Computed values

| compound | system | functional | remark | result |
|---|---|---|---|---|
| gaseous Ru(allyl)(CO)2 | name: (allyl)dicarbonylruthenium | G0W0@ωB97X-D3(BJ)//ωB97X-D3(BJ) | not checked against measurements | E_B of occupied level 7 (numbered from the HOMO, degenerate levels grouped) 11.6 eV; E_B of occupied level 8 (numbered from the HOMO, degenerate levels grouped) 13.5 eV; E_B of occupied level 9 (numbered from the HOMO, degenerate levels grouped) 14.9 eV; E_B of occupied level 10 (numbered from the HOMO, degenerate levels grouped) 15.3 eV; E_B of occupied level 11 (numbered from the HOMO, degenerate levels grouped) 15.6 eV; E_B of occupied level 12 (numbered from the HOMO, degenerate levels grouped) 16.6 eV |
| gaseous MoSCl2 | name: dichlorosulfidomolybdenum | G0W0@ωB97X-D3(BJ)//ωB97X-D3(BJ) | not checked against measurements | E_B of occupied level 7 (numbered from the HOMO, degenerate levels grouped) 12.2 eV; E_B of occupied level 8 (numbered from the HOMO, degenerate levels grouped) 12.6 eV; E_B of occupied level 9 (numbered from the HOMO, degenerate levels grouped) 13.0 eV; E_B of occupied level 10 (numbered from the HOMO, degenerate levels grouped) 13.1 eV; E_B of occupied level 11 (numbered from the HOMO, degenerate levels grouped) 13.6 eV; E_B of occupied level 12 (numbered from the HOMO, degenerate levels grouped) 13.9 eV |
| gaseous GeMe2(CF3) | name: dimethyl(trifluoromethyl)germanium | G0W0@ωB97X-D3(BJ)//ωB97X-D3(BJ) | not checked against measurements | E_B of occupied level 7 (numbered from the HOMO, degenerate levels grouped) 14.6 eV; E_B of occupied level 8 (numbered from the HOMO, degenerate levels grouped) 14.7 eV; E_B of occupied level 9 (numbered from the HOMO, degenerate levels grouped) 14.7 eV; E_B of occupied level 10 (numbered from the HOMO, degenerate levels grouped) 14.7 eV; E_B of occupied level 11 (numbered from the HOMO, degenerate levels grouped) 14.9 eV; E_B of occupied level 12 (numbered from the HOMO, degenerate levels grouped) 15.0 eV |
| gaseous Ru(acac)(CO) | name: (acetylacetonato)(carbonyl)ruthenium | G0W0@ωB97X-D3(BJ)//ωB97X-D3(BJ) | not checked against measurements | E_B of occupied level 7 (numbered from the HOMO, degenerate levels grouped) 10.4 eV; E_B of occupied level 8 (numbered from the HOMO, degenerate levels grouped) 11.3 eV; E_B of occupied level 9 (numbered from the HOMO, degenerate levels grouped) 12.7 eV; E_B of occupied level 10 (numbered from the HOMO, degenerate levels grouped) 13.2 eV; E_B of occupied level 11 (numbered from the HOMO, degenerate levels grouped) 13.7 eV; E_B of occupied level 12 (numbered from the HOMO, degenerate levels grouped) 13.9 eV |
| gaseous TaO(OH)2 | name: dihydroxooxotantalum | G0W0@ωB97X-D3(BJ)//ωB97X-D3(BJ) | not checked against measurements | E_B of occupied level 7 (numbered from the HOMO, degenerate levels grouped) 13.9 eV; E_B of occupied level 8 (numbered from the HOMO, degenerate levels grouped) 17.7 eV; E_B of occupied level 9 (numbered from the HOMO, degenerate levels grouped) 27.1 eV; E_B of occupied level 10 (numbered from the HOMO, degenerate levels grouped) 31.0 eV |
| gaseous H2CN | name: methaniminyl radical | G0W0@ωB97X-D3(BJ)//ωB97X-D3(BJ) | not checked against measurements | E_B of occupied level 7 (numbered from the HOMO, degenerate levels grouped) 17.4 eV; E_B of occupied level 8 (numbered from the HOMO, degenerate levels grouped) 20.0 eV; E_B of occupied level 9 (numbered from the HOMO, degenerate levels grouped) 20.6 eV; E_B of occupied level 10 (numbered from the HOMO, degenerate levels grouped) 28.0 eV; E_B of occupied level 11 (numbered from the HOMO, degenerate levels grouped) 29.1 eV |
| gaseous BH2(NMe3) | name: dihydrido(trimethylamine)boron | G0W0@ωB97X-D3(BJ)//ωB97X-D3(BJ) | not checked against measurements | E_B of occupied level 7 (numbered from the HOMO, degenerate levels grouped) 14.2 eV; E_B of occupied level 8 (numbered from the HOMO, degenerate levels grouped) 14.3 eV; E_B of occupied level 9 (numbered from the HOMO, degenerate levels grouped) 14.8 eV; E_B of occupied level 10 (numbered from the HOMO, degenerate levels grouped) 15.2 eV; E_B of occupied level 11 (numbered from the HOMO, degenerate levels grouped) 17.0 eV; E_B of occupied level 12 (numbered from the HOMO, degenerate levels grouped) 18.3 eV |
| gaseous RhMeF2 | name: difluoro(methyl)rhodium | G0W0@ωB97X-D3(BJ)//ωB97X-D3(BJ) | not checked against measurements | E_B of occupied level 7 (numbered from the HOMO, degenerate levels grouped) 13.3 eV; E_B of occupied level 8 (numbered from the HOMO, degenerate levels grouped) 13.6 eV; E_B of occupied level 9 (numbered from the HOMO, degenerate levels grouped) 14.0 eV; E_B of occupied level 10 (numbered from the HOMO, degenerate levels grouped) 14.4 eV; E_B of occupied level 11 (numbered from the HOMO, degenerate levels grouped) 14.4 eV; E_B of occupied level 12 (numbered from the HOMO, degenerate levels grouped) 14.9 eV |
| gaseous BCl2(Me-amd) | name: dichloro(N,N'-dimethylacetamidinato)borane | G0W0@ωB97X-D3(BJ)//ωB97X-D3(BJ) | - | E_B of occupied level 7 (numbered from the HOMO, degenerate levels grouped) 13.3 eV; E_B of occupied level 8 (numbered from the HOMO, degenerate levels grouped) 13.7 eV; E_B of occupied level 9 (numbered from the HOMO, degenerate levels grouped) 14.8 eV; E_B of occupied level 10 (numbered from the HOMO, degenerate levels grouped) 15.0 eV; E_B of occupied level 11 (numbered from the HOMO, degenerate levels grouped) 15.4 eV; E_B of occupied level 12 (numbered from the HOMO, degenerate levels grouped) 15.7 eV |
| gaseous BrF5 | name: bromine pentafluoride | G0W0@ωB97X-D3(BJ)//ωB97X-D3(BJ) | not checked against measurements | E_B of occupied level 7 (numbered from the HOMO, degenerate levels grouped) 20.9 eV; E_B of occupied level 8 (numbered from the HOMO, degenerate levels grouped) 28.5 eV; E_B of occupied level 9 (numbered from the HOMO, degenerate levels grouped) 37.2 eV; E_B of occupied level 10 (numbered from the HOMO, degenerate levels grouped) 38.1 eV |
| gaseous Ti(OMe)3(SMe) | name: (methanethiolato)trimethoxotitanium | G0W0@ωB97X-D3(BJ)//ωB97X-D3(BJ) | not checked against measurements | E_B of occupied level 7 (numbered from the HOMO, degenerate levels grouped) 12.2 eV; E_B of occupied level 8 (numbered from the HOMO, degenerate levels grouped) 14.5 eV; E_B of occupied level 9 (numbered from the HOMO, degenerate levels grouped) 15.3 eV; E_B of occupied level 10 (numbered from the HOMO, degenerate levels grouped) 15.5 eV; E_B of occupied level 11 (numbered from the HOMO, degenerate levels grouped) 15.7 eV; E_B of occupied level 12 (numbered from the HOMO, degenerate levels grouped) 19.3 eV |
| gaseous W(CO)4(PH3) | name: tetracarbonyl(phosphine)tungsten | G0W0@ωB97X-D3(BJ)//ωB97X-D3(BJ) | not checked against measurements | E_B of occupied level 7 (numbered from the HOMO, degenerate levels grouped) 14.5 eV; E_B of occupied level 8 (numbered from the HOMO, degenerate levels grouped) 14.7 eV; E_B of occupied level 9 (numbered from the HOMO, degenerate levels grouped) 15.0 eV; E_B of occupied level 10 (numbered from the HOMO, degenerate levels grouped) 15.4 eV; E_B of occupied level 11 (numbered from the HOMO, degenerate levels grouped) 15.6 eV; E_B of occupied level 12 (numbered from the HOMO, degenerate levels grouped) 15.9 eV |
| gaseous Ta(NH2) | name: amidotantalum | G0W0@ωB97X-D3(BJ)//ωB97X-D3(BJ) | not checked against measurements | E_B of occupied level 7 (numbered from the HOMO, degenerate levels grouped) 16.6 eV; E_B of occupied level 8 (numbered from the HOMO, degenerate levels grouped) 26.1 eV |
| gaseous OPh | name: phenoxyl radical | G0W0@ωB97X-D3(BJ)//ωB97X-D3(BJ) | not checked against measurements | E_B of occupied level 7 (numbered from the HOMO, degenerate levels grouped) 12.5 eV; E_B of occupied level 8 (numbered from the HOMO, degenerate levels grouped) 13.2 eV; E_B of occupied level 9 (numbered from the HOMO, degenerate levels grouped) 13.5 eV; E_B of occupied level 10 (numbered from the HOMO, degenerate levels grouped) 13.7 eV; E_B of occupied level 11 (numbered from the HOMO, degenerate levels grouped) 14.5 eV; E_B of occupied level 12 (numbered from the HOMO, degenerate levels grouped) 14.8 eV |
| gaseous La(NHMe)3 | name: tris(methylamido)lanthanum | G0W0@ωB97X-D3(BJ)//ωB97X-D3(BJ) | not checked against measurements | E_B of occupied level 7 (numbered from the HOMO, degenerate levels grouped) 14.3 eV; E_B of occupied level 8 (numbered from the HOMO, degenerate levels grouped) 15.2 eV; E_B of occupied level 9 (numbered from the HOMO, degenerate levels grouped) 20.6 eV; E_B of occupied level 10 (numbered from the HOMO, degenerate levels grouped) 23.9 eV; E_B of occupied level 11 (numbered from the HOMO, degenerate levels grouped) 24.6 eV; E_B of occupied level 12 (numbered from the HOMO, degenerate levels grouped) 25.7 eV |
| gaseous AlMe(SiMe3) | name: methyl(trimethylsilyl)aluminium | G0W0@ωB97X-D3(BJ)//ωB97X-D3(BJ) | not checked against measurements | E_B of occupied level 7 (numbered from the HOMO, degenerate levels grouped) 13.6 eV; E_B of occupied level 8 (numbered from the HOMO, degenerate levels grouped) 13.8 eV; E_B of occupied level 9 (numbered from the HOMO, degenerate levels grouped) 14.3 eV; E_B of occupied level 10 (numbered from the HOMO, degenerate levels grouped) 14.6 eV; E_B of occupied level 11 (numbered from the HOMO, degenerate levels grouped) 15.5 eV; E_B of occupied level 12 (numbered from the HOMO, degenerate levels grouped) 21.9 eV |
| gaseous MnCp(CO)2(PF3) | name: dicarbonyl(cyclopentadienyl)(trifluorophosphine)manganese | G0W0@ωB97X-D3(BJ)//ωB97X-D3(BJ) | not checked against measurements | E_B of occupied level 7 (numbered from the HOMO, degenerate levels grouped) 14.6 eV; E_B of occupied level 8 (numbered from the HOMO, degenerate levels grouped) 14.6 eV; E_B of occupied level 9 (numbered from the HOMO, degenerate levels grouped) 15.2 eV; E_B of occupied level 10 (numbered from the HOMO, degenerate levels grouped) 15.5 eV; E_B of occupied level 11 (numbered from the HOMO, degenerate levels grouped) 15.5 eV; E_B of occupied level 12 (numbered from the HOMO, degenerate levels grouped) 15.7 eV |
| gaseous ScHEt2 | name: diethylhydridoscandium | G0W0@ωB97X-D3(BJ)//ωB97X-D3(BJ) | not checked against measurements | E_B of occupied level 7 (numbered from the HOMO, degenerate levels grouped) 15.4 eV; E_B of occupied level 8 (numbered from the HOMO, degenerate levels grouped) 15.7 eV; E_B of occupied level 9 (numbered from the HOMO, degenerate levels grouped) 19.9 eV; E_B of occupied level 10 (numbered from the HOMO, degenerate levels grouped) 24.2 eV; E_B of occupied level 11 (numbered from the HOMO, degenerate levels grouped) 38.0 eV |
| gaseous GeCl4(NMe3) | name: tetrachloro(trimethylamine)germanium | G0W0@ωB97X-D3(BJ)//ωB97X-D3(BJ) | - | E_B of occupied level 7 (numbered from the HOMO, degenerate levels grouped) 13.9 eV; E_B of occupied level 8 (numbered from the HOMO, degenerate levels grouped) 14.2 eV; E_B of occupied level 9 (numbered from the HOMO, degenerate levels grouped) 14.3 eV; E_B of occupied level 10 (numbered from the HOMO, degenerate levels grouped) 15.1 eV; E_B of occupied level 11 (numbered from the HOMO, degenerate levels grouped) 17.0 eV; E_B of occupied level 12 (numbered from the HOMO, degenerate levels grouped) 17.1 eV |
| gaseous SiMe2(nPr) | name: dimethyl(propyl)silicon | G0W0@ωB97X-D3(BJ)//ωB97X-D3(BJ) | not checked against measurements | E_B of occupied level 7 (numbered from the HOMO, degenerate levels grouped) 13.8 eV; E_B of occupied level 8 (numbered from the HOMO, degenerate levels grouped) 14.3 eV; E_B of occupied level 9 (numbered from the HOMO, degenerate levels grouped) 14.7 eV; E_B of occupied level 10 (numbered from the HOMO, degenerate levels grouped) 15.2 eV; E_B of occupied level 11 (numbered from the HOMO, degenerate levels grouped) 16.0 eV; E_B of occupied level 12 (numbered from the HOMO, degenerate levels grouped) 19.4 eV |
| gaseous MeCpH | name: 1-methylcyclopentadiene | G0W0@ωB97X-D3(BJ)//ωB97X-D3(BJ) | - | E_B of occupied level 7 (numbered from the HOMO, degenerate levels grouped) 14.1 eV; E_B of occupied level 8 (numbered from the HOMO, degenerate levels grouped) 14.6 eV; E_B of occupied level 9 (numbered from the HOMO, degenerate levels grouped) 15.2 eV; E_B of occupied level 10 (numbered from the HOMO, degenerate levels grouped) 16.4 eV; E_B of occupied level 11 (numbered from the HOMO, degenerate levels grouped) 17.5 eV; E_B of occupied level 12 (numbered from the HOMO, degenerate levels grouped) 18.1 eV |
| gaseous SiMe3(OH) | name: hydroxytrimethylsilane | G0W0@ωB97X-D3(BJ)//ωB97X-D3(BJ) | - | E_B of occupied level 7 (numbered from the HOMO, degenerate levels grouped) 14.6 eV; E_B of occupied level 8 (numbered from the HOMO, degenerate levels grouped) 15.1 eV; E_B of occupied level 9 (numbered from the HOMO, degenerate levels grouped) 18.0 eV |
| gaseous BCl2(PH3) | name: dichloro(phosphine)boron | G0W0@ωB97X-D3(BJ)//ωB97X-D3(BJ) | not checked against measurements | E_B of occupied level 7 (numbered from the HOMO, degenerate levels grouped) 14.2 eV; E_B of occupied level 8 (numbered from the HOMO, degenerate levels grouped) 14.9 eV; E_B of occupied level 9 (numbered from the HOMO, degenerate levels grouped) 15.3 eV; E_B of occupied level 10 (numbered from the HOMO, degenerate levels grouped) 15.8 eV; E_B of occupied level 11 (numbered from the HOMO, degenerate levels grouped) 16.5 eV; E_B of occupied level 12 (numbered from the HOMO, degenerate levels grouped) 16.9 eV |
| gaseous Zn(NEt2) | name: (diethylamido)zinc | G0W0@ωB97X-D3(BJ)//ωB97X-D3(BJ) | not checked against measurements | E_B of occupied level 7 (numbered from the HOMO, degenerate levels grouped) 13.0 eV; E_B of occupied level 8 (numbered from the HOMO, degenerate levels grouped) 13.7 eV; E_B of occupied level 9 (numbered from the HOMO, degenerate levels grouped) 14.4 eV; E_B of occupied level 10 (numbered from the HOMO, degenerate levels grouped) 14.5 eV; E_B of occupied level 11 (numbered from the HOMO, degenerate levels grouped) 15.2 eV; E_B of occupied level 12 (numbered from the HOMO, degenerate levels grouped) 15.5 eV |